Compound  Symmetry  Functional  Result
Li2TaNbO6  R3, rhombohedral  LDA  theoretical minimum direct energy gap 3.436 eV
In4NP2As  R3m, rhombohedral  PET-MAD-S 1.6 (machine-learned potential)  heat of formation -0.2 eV atom⁻¹